DFT results

r²SCAN predicts that BaTaRhO₆ [P312] has a volume of 15.4 Å³ per atom.
r²SCAN gives TaRhGe [Pnma] a volume of 15.3 Å³ per atom.
r²SCAN predicts that Sc₂ZrN₂ [R-3m] has a volume of 14.5 Å³ per atom.
PBEsol gives aluminium niobate [P2/c] a volume of 10.0 Å³ per atom.